{"formula": "bare W(110)", "case": "reaction HfCl4 → HfCl3* + Cl* at a full inhibitor layer of methanesulfonic acid (bound by MeSO3H → CH3SO3* + ½ H2; 6.1 per nm²), 1.48 nm² cell", "xc": "r2SCAN+rVV10", "remark": "not checked against measurements; a product has no bond to the surface, and might desorb; includes a rearrangement of the surface; the inhibitors move aside, over an unknown barrier", "ΔE, separated reactants → adsorbed products [eV]": -1.20}
{"formula": "clean GaN(10-10) surface under −3.0% in-plane strain", "case": "reaction Ga(CH3)3(g) → Ga(CH3)2* + CH3* (dissociative adsorption; Ga(CH3)2 goes to the N atom and CH3 to the Ga atom) at two bonded surface atoms (bare Ga and bare N), cell cross-section 1.24 nm² parallel to the surface", "xc": "HSE06-D3(BJ)//r2SCAN+rVV10", "remark": "not checked against measurements", "adsorption energy prior to reaction, negative for binding [eV]": -1.98, "product energy referenced to the separated reactants [eV]": -2.84}
{"formula": "amorphous Si3N4 surface with 4.3 NH2 nm⁻² and 4.3 NH nm⁻²", "case": "bis(ethylcyclopentadienyl)ruthenium adsorbed on a full inhibitor layer of butanoic acid (bound by nPrCOOH + NH2* → C4H7O2* + NH3; 4.3 per nm²), cell footprint 1.16 nm²", "xc": "transition-state theory on r2SCAN+rVV10", "remark": "not checked against measurements; one patch of a glass that a learned potential made; the slab has a lower form; with estimated vibrations", "E_a(molecular desorption, 250 °C) in the Arrhenius rate law [eV]": 0.73, "log10 of the pre-exponential factor for molecular desorption in s⁻¹ at 250 °C": 18.2, "log10 of the rate coefficient for molecular desorption in s⁻¹ at 150 °C": 9.5, "log10 of the rate coefficient for molecular desorption in s⁻¹ at 250 °C": 11.2, "log10 of the rate coefficient for molecular desorption in s⁻¹ at 350 °C": 12.3}
{"formula": "Ir (iridium)", "sg": "Fm-3m, cubic", "case": "substrate-free layer, 1.11 nm thick, parallel to the (111) plane, 5 atomic planes, ordered array of 7.8 F adatoms per nm² on the upper surface", "xc": "PBEsol on rescaled r2SCAN geometries", "remark": "not checked against measurements", "adsorption energy per F atom relative to ½ F2 (negative = bound, no ZPE) [eV]": -2.37}